Simulation summary

[PBEsol] BrNbSe(001) surface (F4̄3m), 10.3 Å film: CBM depth below vacuum = 4.41 eV
[HSEsol] Al5P3As2 (Imm2), (100) surface, 3.9 Å film: ionization potential (IP) = 6.40 eV
[PBEsol] Zn3Al2SnO8 (Cm), neutral O vacancy (site 8 of 8), 28-atom cell, from the pure elements: E_f = 4.12 eV
[vdW-DF] AlInO₃(112̄0) surface (R3c), 7.7 Å film (remark: doubtful: it includes the strain energy of another functional's geometry): specific surface energy = 1.20 J/m2
[PBEsol] silicon dioxide (SiO₂) (C2), F replacing O (site 3 of 5), 1 in 16 (remark: doubtful): substitution energy E_sub = 2.98 eV
[PBE+D3(BJ)] ordered InTe₀.₂₅Se₀.₅S₀.₂₅ (P3m1), P replacing Te, 1 in 4: substitution energy E_sub = 1.14 eV
[r2SCAN] W2MoReSe4S4, sheet: E_vac − EF = 3.90 eV
[HSE06@PBE] Ca2SnO4 (Pbam): calculated band gap = 4.28 eV; vs measured: band gap = 5.05 eV
[HSE06@PBE] wurtzite-derived magnesium germanium nitride(100) surface, 5.5 Å film: CBM depth below vacuum = 3.06 eV
[PBEsol] AgCo (P6₃/mmc): bulk modulus K = 157 GPa
[HSE06@PBE] ordered Al₀.₅Ga₀.₅N(100) surface (Pca2₁), 8.2 Å film: calculated direct gap Eg,dir = 3.345 eV
[PBEsol] ordered Ge₀.₅Si₂.₅N₄ (I4̄), Ga replacing Si (site 1 of 2), 1 in 10: substitution energy E_sub = 2.77 eV
[PBEsol] monoclinic LaTaO4 (P21/c), (001) surface, 3.8 Å film: CBM depth below vacuum = 1.69 eV
[HSE06@PBE] rutile SnO2 (P42/mnm), (100) surface, 11.9 Å film: calculated direct gap Eg,dir = 3.055 eV; vs measured: bulk SnO2 (P42/mnm): band gap = 3.6 eV (bulk)
[PBE] lithium metathioborate (LiBS₂) (I4̄2d): elastic stiffness constant C44 = 57.88 GPa, isotropic Poisson ratio (VRH) = 0.270, longitudinal sound velocity vl (polycrystalline) = 7.352 km s⁻¹, shear sound speed (polycrystalline) = 4.128 km s⁻¹, ΘD (elastic) = 555.2 K
[MACE-MPA-0 (machine-learned potential)] Ba₂OS₅Ti₂ (I4/mmm): bulk modulus K = 77 GPa